Task: estimate the DFT-PBEsol result for orthorhombic magnesium silicon nitride in No. 33 (under biaxial strain of -1.2% in the (010) plane).
Answer: lowest q = 0 optical phonon frequency ν_opt (minus sign if imaginary) 214.2 cm^-1 and mean electronic dielectric constant ε_∞ 4.414

Q: What does DFT-PBEsol give for TiHf3O8 in No. 121?
A: The lowest q = 0 optical phonon frequency ν_opt (minus sign if imaginary) is 68.92 cm^-1 and the mean electronic dielectric constant ε_∞ is 5.469.

Task: estimate the MACE-MPA-0 (machine-learned potential) result for SnGeS2 in No. 8.
Answer: lowest q = 0 optical phonon frequency ν_opt (minus sign if imaginary) 73.33 cm^-1

Q: What does PET-OMat-S (machine-learned potential) give for PdPtFe2 in No. 139?
A: The lowest q = 0 optical phonon frequency ν_opt (minus sign if imaginary) is 126.0 cm^-1.

Task: estimate the PW91 result for CdMnBi2 in P4/nmm.
Answer: lowest q = 0 optical phonon frequency ν_opt (minus sign if imaginary) -27.23 cm^-1

Q: What does SevenNet-0 (machine-learned potential) give for SnCdMg6 in No. 123?
A: The lowest q = 0 optical phonon frequency ν_opt (minus sign if imaginary) is 50.52 cm^-1.

Q: What does MACE-MPA-0+D3(BJ) (machine-learned potential) give for Bi3SbTe6 in No. 166?
A: The lowest q = 0 optical phonon frequency ν_opt (minus sign if imaginary) is 41.42 cm^-1.

Task: estimate the SevenNet-l3i5 (machine-learned potential) result for Ni2Pt in No. 139 (constrained to the FeNi2 lattice).
Answer: lowest q = 0 optical phonon frequency ν_opt (minus sign if imaginary) 127.5 cm^-1

Task: estimate the PET-OMat-S (machine-learned potential) result for SnSi5C6 in No. 156 (under 6 GPa).
Answer: lowest q = 0 optical phonon frequency ν_opt (minus sign if imaginary) 85.99 cm^-1

Task: estimate the bond-order (force field) result for ZnCdTe2 in No. 156 (+1% biaxial strain in (0001), no Poisson relaxation).
Answer: lowest q = 0 optical phonon frequency ν_opt (minus sign if imaginary) 62.14 cm^-1

Task: estimate the PET-OMAD-S (machine-learned potential) result for W2MoSi6 in C222.
Answer: lowest q = 0 optical phonon frequency ν_opt (minus sign if imaginary) 145.3 cm^-1

Task: estimate the PET-MAD-S 1.6 (machine-learned potential) result for Pb2Si3Ge5 in R3m.
Answer: lowest q = 0 optical phonon frequency ν_opt (minus sign if imaginary) 22.77 cm^-1

Task: estimate the DFT-PBEsol result for tetragonal platinum monosulfide (+2% biaxial strain in (001), no Poisson relaxation).
Answer: lowest q = 0 optical phonon frequency ν_opt (minus sign if imaginary) 104.9 cm^-1

Q: What does rigid-ion Morse (force field) give for SnZrSrCaO6 in No. 123?
A: The lowest q = 0 optical phonon frequency ν_opt (minus sign if imaginary) is -68.29 cm^-1.

Task: estimate the rSCAN result for an isolated sheet of BN (boron nitride).
Answer: lowest q = 0 optical phonon frequency ν_opt (minus sign if imaginary) 833.3 cm^-1

Task: estimate the DFT-PBEsol result for Cu2Au in No. 164.
Answer: lowest q = 0 optical phonon frequency ν_opt (minus sign if imaginary) 73.67 cm^-1

Task: estimate the DFT-PBEsol result for YLiO2 in No. 141 (constrained to the LiInO2 lattice).
Answer: lowest q = 0 optical phonon frequency ν_opt (minus sign if imaginary) 80.67 cm^-1, mean electronic dielectric constant ε_∞ 4.022, long-wavelength refractive index n_∞ averaged over polarisation directions 2.006 and optical anisotropy Δn (n_e − n_o) -0.005

Q: What does DFT-PBE give for Ga3InO6 in No. 8?
A: The lowest q = 0 optical phonon frequency ν_opt (minus sign if imaginary) is 68.86 cm^-1.

Q: What does DFT-PBEsol give for Mo2W in No. 164 (+2.4% axial strain along [0001] at fixed cross-section)?
A: The lowest q = 0 optical phonon frequency ν_opt (minus sign if imaginary) is 178.3 cm^-1.

Task: estimate the PET-MAD-S 1.6 (machine-learned potential) result for a sheet of PbSe.
Answer: lowest q = 0 optical phonon frequency ν_opt (minus sign if imaginary) 25.60 cm^-1

Q: What does DFT (LDA) give for InBAs2 in No. 160?
A: The lowest q = 0 optical phonon frequency ν_opt (minus sign if imaginary) is 57.11 cm^-1.

Task: estimate the r2SCAN+D4 result for ZnCdSrAs2 in No. 156.
Answer: lowest q = 0 optical phonon frequency ν_opt (minus sign if imaginary) 62.94 cm^-1

Q: What does MACE-MPA-0 (machine-learned potential) give for MnZn2Te3 in Imm2 (remark: not the ground state)?
A: The lowest q = 0 optical phonon frequency ν_opt (minus sign if imaginary) is 52.40 cm^-1.

Task: estimate the PET-OMAD-S+D3(BJ) (machine-learned potential) result for AlInSb2 in No. 156 (under biaxial strain of +0.5% in the (0001) plane).
Answer: lowest q = 0 optical phonon frequency ν_opt (minus sign if imaginary) 35.32 cm^-1